Calculated properties

CH3C(CH2)N(a) → CH3C(CH)N(a) + H(a) on NiAl(110)-Al/Ni by optB88-vdW//rev-vdW-DF2 (remark: the same calculation in rev-vdW-DF2 missed its lab check) -> E_a from the adsorbed reactant 0.78 eV
dissociation of adsorbed CO2 into adsorbed CO and O on Ru(0001) by rev-vdW-DF2 (remark: this method missed its lab check) -> E_a from the adsorbed reactant 0.28 eV, E_TS relative to the gas-phase reactant -0.22 eV
the reaction cyclo[C(CH2CH3)CH2CH2CH2CH]* → cyclo[C(CH2CH3)CH2CH2CHCH]* + H* on Al/Ir-terminated IrAl(110) by rev-vdW-DF2 (remark: this method missed its lab check) -> E_a from the adsorbed reactant 0.74 eV, E_TS relative to the gas-phase reactant -0.50 eV
MoO(OH)* fragmentation step giving MoO* + OH* on an Mo(321) slab by rev-vdW-DF2 (remark: this method missed its lab check) -> E_a from the adsorbed reactant 0.59 eV
transformation of surface-bound Mo(NH)F5 into surface-bound Mo(HF)NF4 on the Mo/N-terminated (001) facet of β-phase Mo2N by RPBE//rev-vdW-DF2 (remark: a lower path, on which other bonds change too, may exist) -> E_a from the adsorbed reactant 1.24 eV
reaction Al(acac)(CH3)2* → Al(acac)(CH3)* + CH3* on Rh(111), acac: acetylacetonate by optB88-vdW//rev-vdW-DF2 (remark: the same calculation in rev-vdW-DF2 missed its lab check; a bond is so stretched that an adsorbate may be little more than its pieces) -> E_a from the adsorbed reactant 0.03 eV
reaction Ta(N(CH3)2)5* → Ta(CH3NCH2)(N(CH3)2)4* + H* on Si-terminated TaSi2(10-12) by rev-vdW-DF2 (remark: this method missed its lab check; the barrier may be too low, as DFT didn't follow the whole path) -> E_a from the adsorbed reactant 0.41 eV, E_TS relative to the gas-phase reactant -0.58 eV
CNH* → NH* + C* on the Si-terminated C49-TiSi2(021) surface (a < c < b) by r2SCAN+rVV10//rev-vdW-DF2 (remark: the same calculation in rev-vdW-DF2 missed its lab check) -> E_a from the adsorbed reactant 0.75 eV